Simulation summary

LaSnO [P4/nmm]
functional: r²SCAN
density of states N(E) averaged over approximately EF ± 0.4 eV: 0.229 states/eV per atom

TiGeO4 [Pmmm], Cl-on-O substitution (ClO) (next to 1 Ge and 2 Ti), 1 in 24
functional: r²SCAN+rVV10
total magnetic moment per cell: 1 μB
highest spin moment of any atom: 0.395 μB

Sc3Cu2Al [P4/mmm]
functional: GGA-PBEsol
softest optical mode frequency at q = 0 (negative if unstable): 98.78 cm^-1

NbAlC [P4/nmm]
functional: PBEsol+DMFT
max. long-lived d moment (PM state): 0.052 μB
instantaneous d-shell moment (maximum over sites): 1.671 μB